First-principles data

formula  symmetry  theory  remark  result
Hf2RuPdP2  Ama2  WC  doubtful: it includes the strain energy of another functional's geometry  energy per atom referenced to the I-42d atomic arrangement 4.911 meV/atom
Ta6CP5  Amm2  DFT (PBEsol)  -  average volume per atom 16.5 Å³ per atom